compound & space group & functional & 400–700 nm absorption cross section per volume of a sphere in water in the small-particle limit [μm²/μm³] & 700–1350 nm absorption cross section per volume of a sphere in water in the small-particle limit [μm²/μm³] \\
\hline
orthorhombic La$_{3}$Bi$_{7}$ & Cmmm & r2SCAN+rVV10 & 13 & 4.4 \\